* one In adatom on free-standing monolayer h-BN with a four-atom hole (one N and its three neighbours) whose 6 rim atoms are replaced by O, adatom binding site, substrate supercell of 68 atoms: HSE06+rVV10 on r2SCAN+rVV10 geometries highest filled level relative to the vacuum (on the atom's side) -2.64 eV, lowest empty level relative to the vacuum (on the atom's side) -1.67 eV
* lone tantalum atom on a free-standing one-layer GaS membrane with one missing S atom in the top face, landing site when arriving from above, periodic 63-atom sheet: HSE06+rVV10 on r2SCAN+rVV10 geometries highest filled level relative to the vacuum (on the atom's side) -5.70 eV, lowest empty level relative to the vacuum (on the atom's side) -3.79 eV
* one bismuth atom on an unsupported 1H-phase MoS$_{2}$ monolayer with one sulfur vacancy on the upper side, landing site when arriving from above, periodic 80-atom sheet: HSE06+rVV10 on r2SCAN+rVV10 geometries highest filled level relative to the vacuum (on the atom's side) -6.00 eV, lowest empty level relative to the vacuum (on the atom's side) -5.31 eV
* single Ca adatom on a free-standing h-BN monolayer containing a single B vacancy, adatom binding site, substrate supercell of 71 atoms: r2SCAN+rVV10 highest filled level relative to the vacuum (on the atom's side) -4.39 eV, lowest empty level relative to the vacuum (on the atom's side) -3.90 eV